Calculated properties

[HSE06 hybrid DFT] CsAuSe2S (C2/c, no. 15), neutral vacancy on the Se sublattice, 30-atom cell: mean radial displacement of the defect's first coordination shell (positive outward) = -0.919 Å, maximum atomic displacement in the host lattice = 1.608 Å
[DFT (PBEsol)] Cu2CdGeS3Te (Cm, no. 8), (010) facet, 7.9 Å film: surface energy = 0.5 J/m2
[r2SCAN meta-GGA] Cd5S3Te2 (Imm2, no. 44): average volume per atom = 29 Å3/atom
[vdW-DF2] Ta2Nb9 (C2/m), (001) surface, 18.6 Å film: work function φ = 4.2 eV